Simulation summary

With PBEsol+DMFT, we obtain for Al6Ni (R-3) a largest lasting moment of a d shell in the paramagnet of 0.044 μB, a largest instantaneous moment of a d shell of 0.994 μB and a mass enhancement of the quasiparticles of 1.076.
With PBEsol+DMFT, we obtain for SnFeLaSrO6 (Pc) (remark: not the ground state) a largest lasting moment of a d shell in the paramagnet of 4.699 μB and a largest instantaneous moment of a d shell of 4.727 μB.
With PBEsol+DMFT, we obtain for a Ga4Co5Fe(110) slab (P4/mmm) (film thickness 4.0 Å) a largest lasting moment of a d shell in the paramagnet of 2.511 μB and a largest instantaneous moment of a d shell of 2.750 μB.
With PBEsol+DMFT, we obtain for the (0001) surface of Cr3N2 (R-3c) (4.7 Å film) a largest lasting moment of a d shell in the paramagnet of 0.315 μB and a largest instantaneous moment of a d shell of 2.007 μB.